{"formula": "the reaction Mo(C6H6)* → Mo(cyclo[CCHCHCHCHCH])* + H* on β-Mo2N(001)", "xc": "non-spin-polarized r2SCAN+rVV10//rev-vdW-DF2", "remark": "the same calculation in rev-vdW-DF2 missed its lab check; these minima needn't be the lowest", "ΔE‡_fwd relative to the local minimum adjoining the TS on the reactant side [eV]": 0.787, "reverse reaction barrier, Eb,rev, from the minimum reached by downhill relaxation from the TS to the product side [eV]": 0.721}
{"formula": "wurtzite AlN co-doped with Mg (8.33% of cation sites) and Ti (8.33% of cation sites)", "case": "(0001) film at -3% biaxial strain, one quasi-random Al40Mg4Ti4N48 cell, lowest unconstrained path found for polarization reversal in 48 formula units", "xc": "r2SCAN+rVV10", "remark": "not checked against measurements", "ferroelectric switching barrier [meV per formula unit]": 90.8}
{"formula": "amorphous In-Ga-Zn oxide (In:Ga:Zn = 1:3:2)", "case": "Zn atom (neighbours O at 2.01, 2.04, 2.10, 2.10 and 2.19 Å; nearest metal Zn at 3.01 Å), defect-free, quenched sample 5", "xc": "LAK ΔSCF on r2SCAN geometries", "remark": "not checked against measurements; a learned potential made the glass", "ΔEB(Zn 2p) with respect to the pristine-film Zn average [eV]": -0.08}
{"formula": "splitting of an adsorbed C₂H₆ molecule into 2 CH₃ adspecies on Ni(111)", "xc": "RPBE//rev-vdW-DF2", "remark": "the reactant is unbound in this method, so this means little", "activation energy (Ea) relative to the adsorbed reactant state [eV]": 2.59}
{"formula": "gaseous BH2(iPr)⁺", "case": "doublet, cation of: isopropylborane", "xc": "ωB97X-D3(BJ)", "B–H distance (center to ligand) [Å]": 1.184, "B–C distance (center to ligand) [Å]": 1.769, "smallest C–B–H bond angle [°]": 109, "maximum C–B–H valence angle [°]": 112, "bond angle ∠(H–B–H) [°]": 132}
{"formula": "clean Ru(0001)", "case": "reaction Ru(tmm)(CO)3 → Ru(tmm)(CO)2* + CO* (Ru(tmm)(CO)3 = tricarbonyl(trimethylenemethane)ruthenium) at a full inhibitor layer of benzotriazole (bound by benzotriazole → C6H5N3*; 1.9 per nm²), less one molecule per cell,, 1.57 nm² cell, gas at 10 Pa", "xc": "transition-state theory on r2SCAN+rVV10", "remark": "not checked against measurements; with estimated vibrations", "log10 of the reverse rate constant in s⁻¹ at 250 °C": 11.1, "log10 of the site-normalised forward rate (s⁻¹) at 250 °C, reverse step neglected": 4.2}
{"formula": "V lattice-matched in-plane to an Al(100) substrate", "xc": "rev-vdW-DF2", "remark": "the same calculation in r2SCAN+rVV10 missed its lab check on wetting; a layer relaxed to another structure in this method", "differential formation energy per atom of monolayer 2 (reference: unstrained bulk metal) [eV]": -0.16, "differential formation energy per atom of monolayer 3 (reference: unstrained bulk metal) [eV]": -0.01}
{"formula": "wurtzite-type Al₀.₆₇Sc₀.₃₃N with yttrium substituted on 8.33% of the cation sites", "case": "(0001) film at +1% biaxial strain, one quasi-random Al28Sc16Y4N48 cell, lowest unconstrained path found for polarization reversal in 48 formula units", "xc": "PBEsol", "remark": "not checked against measurements", "ferroelectric switching barrier [meV per formula unit]": 47.9}
{"formula": "reaction of the OH⁻ ion with SiH(GeH₃)F-H (a cluster model of SiGe) in water that breaks the Si-H bond", "case": "3 further explicit waters, etchant at 1 mol/L, associative path", "xc": "PBE0-D3(BJ)/SMD//B3LYP-D4", "remark": "this method missed its lab check; rough, as its top isn't a saddle", "Gibbs energy of activation at 25 °C taken as the largest increase from the reactants or any preceding minimum [kJ mol⁻¹]": 45.8, "log10 k (Eyring, per bond, k in s⁻¹, 25 °C, 1 M etchant)": 4.8}
{"formula": "H transfer from adsorbed EtCpH to the Rh(211) surface to form adsorbed EtCp", "case": "EtCpH: 1-ethylcyclopentadiene", "xc": "optB88-vdW//rev-vdW-DF2", "remark": "the same calculation in rev-vdW-DF2 missed its lab check", "activation energy (Ea) relative to the adsorbed reactant state [eV]": 0.65, "apparent activation energy relative to the gas-phase reactant [eV]": -2.28}
{"formula": "α-quartz SiO2", "sg": "P3221", "case": "B on Si's site next to interstitial F, charge -1, spin 1/2, about C1 symmetry, nucleus: Si with 5 O at 1.64 to 1.84 Å, 1.84 Å from the atom with the most spin", "xc": "HSE06", "remark": "the isotropic part lacks core polarization", "Si-29 contact hyperfine constant [MHz]": 55.5, "anisotropic part b of the silicon-29 hyperfine interaction (where A∥ = a + 2b) [MHz]": -2.07}
{"formula": "amorphous InGaZnO₄ with 6.9 OH/nm²", "case": "reaction [C4H9S]* + MoO2Cl2 → Cl* + [C4H9S]MoO2Cl at a full inhibitor layer of butanethiol (bound by BuSH + OH* → C4H9S* + H2O; 5.2 per nm²), less one molecule per cell,, 1.16 nm² cell", "xc": "optB88-vdW//r2SCAN+rVV10", "remark": "not checked against measurements; one patch of a glass that a learned potential made; the slab has a lower form", "adsorbed-product state energy with respect to the isolated reactants [eV]": -0.80}
{"formula": "diamond (C)", "case": "substitutional Fe (Fe_C)", "xc": "DD-RSH-CAM", "remark": "less sure for a partly filled d or f shell; this method missed its lab check", "(+/0) donor level above the valence band [eV]": 0.73, "donor ionization energy (+/0) [eV]": 4.82, "acceptor ionization energy (0/-) [eV]": 3.95, "(0/-) acceptor level below the conduction band [eV]": 1.61}
{"formula": "the Zr adatom on Si/Zr-terminated CrB-type ZrSi(111)", "case": "ideal cut, lowest-energy termination", "xc": "RPBE", "remark": "not checked against measurements; uses lower magnetic states in which it wasn't relaxed", "ΔEf^eff vs. stoichiometric bulk at 300 °C [eV]": 2.56}
{"formula": "Si-terminated TaSi₂(101̄2) slab with one Mo atom substituted for Si in its uppermost atomic plane", "case": "Mo relaxes off the site", "xc": "rev-vdW-DF2", "remark": "this method missed its lab check on pure metals", "energy to replace one silicon atom with molybdenum using the elemental solids as reservoirs [eV]": 2.42, "ΔE_seg (this site minus the equivalent site at 4.2 Å depth) [eV]": 0.31}
{"formula": "ZnO", "sg": "P63mc", "case": "Be on Zn's site at the prismatic stacking fault on (11-20), with a shift of 1/2[1-101], charge 0", "xc": "r2SCAN", "remark": "not checked against measurements", "segregation energy at the site closest to the fault plane (negative = bound) [eV]": 0.063, "E_seg at the most stable site near the fault, negative for binding [eV]": -0.094}